Computed values

a GdS2(0 0 1) slab (P21/c) (7.8 Å thick film) was studied in PBEsol, where its specific surface energy equals 0.83 J/m2. a Sr5O4(0 0 1) slab (I4/m) (10.4 Å thick film) was studied in r2SCAN+D3(BJ)-ATM, where its specific surface energy equals 0.51 J/m2. Within vdW-DF, a Ga2Ca2Sr(1 0 0) slab (I4/mmm) (9.7 Å thick film) (remark: doubtful: it includes the strain energy of another functional's geometry) is found to have a specific surface energy of 0.68 J/m2. Within MACE-MPA-0 (machine-learned potential), an ordered Hf0.2Ti0.8N(1 1 0) slab (I4/mmm) (6.4 Å thick film) is found to have a specific surface energy of 1.35 J/m2. a Ru2SrGeAs(1 0 0) slab (I4mm) (8.5 Å thick film) was studied in r2SCAN+rVV10, where its specific surface energy equals 1.84 J/m2. Within PBEsol, a CsH2N(0 1 0) slab (P21/m) (10.4 Å thick film) is found to have a specific surface energy of 0.15 J/m2. Within HSE06, a HfLaSbO6(11-20) slab (P312) (10.8 Å thick film) is found to have a specific surface energy of 1.29 J/m2. Within SevenNet-l3i5 (machine-learned potential), the (001) surface of Ta5Ru6Ni (Immm) (19.1 Å film) is found to have a specific surface energy of 1.95 J/m2.